According to GW (G0W0 from PBE), alpha-quartz SiO2 [P3221] has a theoretical band gap of 8.83 eV. In experiments on it, the band gap is 9.0 eV (quartz, approximate).